Calculated properties

Calculations on atomic N adsorbed on fluorinated α-Al2O3(1-102), with 8.2 terminal F and 8.2 bridging F per nm² (coverage 0.82 per nm²) with r2SCAN+rVV10 (remark: the surface is metastable, as it has a lower form) yield a minimum non-bonding separation of adsorbate N from surface F of 2.95 Å.